Simulation summary

[rev-vdW-DF2] bare α-Al2O3(1-102), ordered monolayer of the phosphonic acid C6H7O3P (R-PO(OH)2 → RPO3H* + H*, R = phenyl, H* on a surface anion), 4.11 molecules per nm², 2 per cell (remark: this kind of calculation missed its lab check; such tilts were far too large; protons moved, so the layer isn't quite the equation's product): average cant angle of the tails, measured from the surface normal = 28.5 °
[HSE06] Al2O3 on 4H-SiC(0001), Al atom (bonded to 5 O at 1.84 to 1.98 Å; 3.0 Å from the defect's centre; 1.7 Å into the amorphous Al2O3 from the interface at the Si face (0001) of 4H-SiC) at interstitial H (charge +1; 1.2 Å into the amorphous Al2O3 from the interface at the Si face (0001) of 4H-SiC) in a stack (remark: one small model of the interface): net charge on Al from ground-state IAO population analysis = 1.28 e
[r2SCAN] monoclinic (P21/c) Hf0.5Zr0.5O2 with Ti on 12.5% of the cation sites, clamped to the polar phase's (001) plane at -2% biaxial strain, in its own lowest orientation, one quasi-random Hf14Zr14Ti4O64 cell (remark: not checked against measurements): energy relative to the polar o-phase (Pca2_1) film = -52.2 meV per formula unit
[harmonic transition-state theory on rev-vdW-DF2] the reaction Mo(CH2CHCH2)Cp(CO)2* → MoCp(CO)2* + CH2CHCH2* on Mo(321) precovered with 6.6 CO per nm², 1.67 nm² cell (remark: this method missed its lab check on clean surfaces' barriers; an adsorbate's ring lies on the surface, and has nearly left its metal; the barrier may be far too high, as the path may not begin at the reactant's lowest pose; the saddle is mainly another motion than the bond's breaking; may be too fast, as any rise to the separated fragments isn't counted): log10(kf/s⁻¹) at 200 °C = 5.2, log10(kf/s⁻¹) at 300 °C = 6.7, log10(kf/s⁻¹) at 400 °C = 7.7